rev-vdW-DF2 run on Sc2Se3, two-dimensional crystal, 2L, θ = 180°, Se aligned over a deeper Se atom (remark: doubtful: two programs disagree under rev-vdW-DF2) finished: interlayer binding energy of the bilayer = 0.281 J m⁻²